Computed values

Crystal & Space group & Case & Method & Remark & Result \\
\hline
HfTl₂Se₃ & P2₁/m & Hf interstitial & HSE & further charges may be stable & charge-state transition level (+3/+4) referenced to the VBM 0.17 eV; charge-state transition level (+3/+4) under the CBM 0.85 eV; charge-state transition level (+2/+3) referenced to the VBM 0.42 eV; charge-state transition level (+2/+3) under the CBM 0.61 eV \\
C₁₄H₂₈MnN₂O₁₂S₂ & P1̄ & - & r2SCAN with spin–orbit coupling & - & magnetic anisotropy constant K 0.0032 MJ/m³; E_MAE 0.011 meV per magnetic atom \\
YIn/F-terminated diamond(110) Schottky contact & - & - & r²SCAN & - & interface energy -7.63 J/m² \\
VMnMg₁₄O₁₆ & Pmmm & - & r²SCAN & - & lowest magnon propagation speed 0.63 km s⁻¹ \\